Calculated properties

We ran transition-state theory on ωB97M-V//r2SCAN+rVV10 on Hf(NO3)4 adsorbed on a full inhibitor layer of acetic acid (bound by AcOH + OH* → C2H3O2* + H2O; 3.4 per nm²) on amorphous SiO2 film surface with an areal OH density of 4.1/nm² (10 Pa gas pressure, 1.45 nm² cell) (remark: not checked against measurements; one patch of a glass that a learned potential made; the slab has a lower form; with estimated vibrations) and found that its log10 of the equilibrium site occupancy (fraction of sites) by the intact molecule at 250 °C, neglecting reactions is -1.9.
When the H2 adsorbate on a Si/Ti-terminated (131) slab of C54-type TiSi2 (bulk axes a < b < c) is calculated with r2SCAN+rVV10//rev-vdW-DF2 (remark: the same calculation in rev-vdW-DF2 missed its lab check), the adsorption energy E_ads (negative = bound) is -0.43 eV.
We ran optB88-vdW on rev-vdW-DF2 geometries on an ordered monolayer of the silanetriol C8H20O3Si (O-H* + R-Si(OH)3 → O-Si(OH)2R* + H2O, R = octyl) on β-Si3N4(0001) with 6.0 OH and 6.0 NH per nm² (remark: this kind of calculation missed its lab check; the silanes aren't cross-linked) and found that its packing density with the lower energy per molecule (2 vs. 4) is 2.00 molecules/nm².
We ran r²SCAN on an O atom (bonded to 1 In, 1 Ga and 1 Zn; 2.99 Å from the defect) at an O vacancy (charge +2; the missing O was bonded to 2 In, 1 Ga and 1 Zn; nearest metals Zn at 1.9 Å, Ga at 2.0 Å, In at 2.3 Å, In at 3.1 Å and In at 3.6 Å) in low-density amorphous InGaZnO4 (5.24 g/cm³) (remark: such values missed their lab check; a learned potential made the glass; includes a lasting rearrangement of the glass) and found that its ¹⁷O QCC (C_Q) is 5.34 MHz and its quadrupolar asymmetry parameter ηQ is 0.75.
When tetragonal (P42/nmc) HfO2 with Al on 6.25% of the cation sites and Nb on 6.25% of the cation sites (clamped to the polar phase's (001) plane at +2% biaxial strain, in its own lowest orientation, one quasi-random Hf28Al2Nb2O64 cell) is calculated with r2SCAN+rVV10 (remark: the tetragonal cell is distorted, and is tetragonal only on average), the mean net Bader charge of Al is 2.59 e, the mean net Bader charge of Hf is 2.73 e, the mean net Bader charge of Nb is 2.86 e and the mean net Bader charge of O is -1.36 e.
We ran r²SCAN on an O vacancy with added 2 F near the interface of amorphous Al2O3 on β-Ga2O3(-201) (depth in a-Al2O3 = 1.1 Å, relative to interface 1) (remark: one site in one model; not checked against measurements) and found that its total binding energy with respect to 2 isolated F atoms (positive = stable), with the charge state held at 0 is 11.71 eV and its binding energy (positive if bound) relative to 2 free F atoms (Fermi level at the CBM of β-Ga2O3) is 11.71 eV.
When ferroelectric ZrO2 (space group Pca2_1) doped with lanthanum at 12.5% of the cation sites in clusters of neighboring atoms and compensated by vacancies at 3.12% of the oxygen sites (Zr28La4O62 supercell, cell shape and volume relaxed to zero stress) is calculated with r2SCAN+rVV10 (remark: not checked against measurements; the polar phase is strongly distorted; uncertain, as one strain is very soft), the arithmetic mean of the Voigt and Reuss bulk moduli is 184 GPa and the shear modulus G (VRH) is 66 GPa.
When a random distribution of calcium vacancies in CaSi (calcium monosilicide) (Cmcm) (Ca-site fraction 12%, overall site fraction 6.2/100, no phonons, direction-averaged) is calculated with r2SCAN + Kubo-Greenwood on PBEsol geometries (remark: not checked against measurements; the host has few or slow carriers, so it may be off severalfold), the residual resistivity ρ0 is 226 uOhm cm and the residual electrical resistivity normalized by defect concentration is 36 μΩ cm per % of sites.
When the reaction Si-N + NH3 → Si-NH2 + H-N of one molecule with one Si-N bond in hydrogenated amorphous silicon nitride (a-SiN:H, 20 at.% H, Si44N62H26 supercell) (at one 1.79 Å bond picked for a low transition state and for a low product, with the attacked Si bonded to 1 H and 3 N, and the leaving N to 1 H and 2 Si at angles of 109° and 136° to the bond) is calculated with PBE0-D3(BJ) on r2SCAN+rVV10 geometries (remark: barely checked against measurements; the glass is a bond-switching model; probably about 0.2 eV too low, to judge by coupled cluster on molecules), the Ea (from the molecule's lowest state next to the bond) is 0.64 eV.
When the reaction HfI4 → HfI3* + I* on clean (111) facet of Cu (10 Pa gas pressure, 0.88 nm² cell) is calculated with transition-state theory on r2SCAN+rVV10 (remark: this method missed its lab check on sticking probabilities), the Arrhenius activation energy Ea with the adsorbed state as initial state, T = 250 °C is 0.20 eV, the log10(ν / s⁻¹) of the reaction out of the adsorbed state at 250 °C is 12.3, the log k (base 10, k in s⁻¹) for the surface reaction from the adsorbed state at 250 °C is 10.4, the lg(k_rev/s⁻¹), T = 250 °C is 10.9 and the lg(rf / s⁻¹) per site, reverse reaction excluded, T = 250 °C is 3.9.
We ran rev-vdW-DF2 on Ru(dmpd)2 adsorbed on Ru(0001) precovered with 10.1 H per nm² (1.59 nm² cell, dmpd: 2,4-dimethylpentadienyl) (remark: the search may have missed a lower arrangement of the layer) and found that its shortest C-Ru distance (adsorbate C, surface Ru) is 2.21 Å, its longest intra-adsorbate C-C bond length is 1.52 Å and its length of the longest Ru-C bond within the adsorbed species is 2.21 Å.
We ran r2SCAN+rVV10 on the reaction Ru(tmm)(CO)3 → Ru(tmm)(CO)2* + CO (Ru(tmm)(CO)3 = tricarbonyl(trimethylenemethane)ruthenium) on Si(100)-(2×1) with H-Si-Si-H surface dimers (one H per dimer atom) (supercell area of 1.18 nm²) and found that its Ru–C separation at the saddle point for the bond that breaks is 2.80 Å and its lower limit of the transition-state imaginary frequency is 118 cm⁻¹.